DFT results

We ran PBEsol on HSE06 geometries on interstitial ruthenium (Ruᵢ) in alpha-alumina (charge +3, spin 1/2, about C1 symmetry, nucleus: O with 4 Al at 1.88 to 2.17 Å and 1 Ru at 2.05 Å, 2.05 Å from the atom with the most spin) and found that its ¹⁷O isotropic hyperfine coupling constant is -0.34 MHz, its anisotropic ¹⁷O hyperfine coupling constant b (A∥ = a + 2b) is -5.39 MHz, its e²qQ/h for ¹⁷O is -2.99 MHz and its Voronoi spin population of the atom is 0.036 electrons. When a lanthanum–lithium defect pair (La_Hf–Liᵢ) in monoclinic hafnium oxide (charge +2, spin 1, about C1 symmetry, nucleus: O with 3 Hf at 2.11 to 2.26 Å, 1 O at 2.22 Å and 1 Li at 2.26 Å, 2.22 Å from the atom with the most spin) is calculated with HSE06, the ¹⁷O isotropic hyperfine coupling constant is -32.1 MHz, the anisotropic ¹⁷O hyperfine coupling constant b (A∥ = a + 2b) is -33.9 MHz, the e²qQ/h for ¹⁷O is -7.00 MHz, the asymmetry parameter η is 0.23, the Voronoi spin population of the atom is 0.419 electrons and the atomic s spin population ρs (PAW sphere) is 0.011 electrons. When a calcium–vacancy defect pair (CaZr–VO) in monoclinic zirconia (charge -1, spin 1/2, on the O site with 3 Zr at a mean 2.09 Å, about C1 symmetry, nucleus: O with 2 Zr at 1.99 to 2.03 Å and 1 Ca at 2.29 Å, 3.68 Å from the atom with the most spin) is calculated with PBEsol on HSE06 geometries, the ¹⁷O isotropic hyperfine coupling constant is -6.08 MHz, the anisotropic ¹⁷O hyperfine coupling constant b (A∥ = a + 2b) is -1.34 MHz, the e²qQ/h for ¹⁷O is 1.20 MHz and the Voronoi spin population of the atom is 0.022 electrons.